MACE-MPA-0 (machine-learned potential) predicts that RuIn$_3$ in P4$_2$/mnm, No. 136 (+2.4% uniaxial strain along [110]) has an atomic volume of 23.0 Å3/atom.